{"compound": "asymmetric 35.4° grain boundary (1 -4 1)/(-11 -4 5) (Σ27) in L12 Al3Lu", "method": "LAK + Landauer transport", "remark": "the same calculation in r2SCAN missed its lab check on pure metals' clean boundaries", "specific resistance [fΩ m²]": 1.77, "mean electron reflection probability (incident from the (1 -4 1) grain) [%]": 50.4, "mean electron reflection probability (incident from the (-11 -4 5) grain) [%]": 49.6, "Landauer conductance per area [×10¹⁵ S/m²]": 0.2827}
{"compound": "hydrogen-terminated germanium (111) with one hydrogen atom on every surface atom", "system": "band of the antisymmetric Hf-Cl stretch of Cl bonded to Hf (2 modes per cell) at the reacting site after the step Ge-H* + HfCl4 → Ge-HfCl3* + HCl, 1.2 nm² surface cell", "method": "r2SCAN+rVV10", "remark": "not checked against measurements; this method's intensities are noisy on Si and Ge, and weak ones by twofold or more; the product may have lower forms", "infrared intensity (per cell, field normal to the surface) [km/mol]": 0.0}
{"compound": "process HF + Si(NH2)4 → NH3 + SiF(NH2)3 in the aqueous phase", "system": "1 M undissociated species in pure water, implicit solvent only", "method": "DLPNO-CCSD(T)/CBS//B3LYP-D4 plus ωB97M-V/SMD solvation", "remark": "checked against only a few measurements; the continuum hydrates HF too weakly", "Gibbs energy of reaction at 25 °C [kJ/mol]": -95.3}
{"compound": "Si", "space_group": "Fd-3m, cubic", "system": "Cr interstitial at the perfect screw dislocation, Burgers vector 1/2⟨110⟩, line along ⟨110⟩, core structure: glide set, reconstructed with a double period, one defect per 15.4 Å of line", "method": "r2SCAN", "remark": "this method missed its lab check; the clean core has a lower form, which was corrected for", "binding energy to the dislocation (positive if they attract, Fermi level 0.21 eV above the valence band) [eV]": 0.67, "binding energy to the dislocation (positive if they attract, Fermi level 0.57 eV above the valence band) [eV]": 0.86}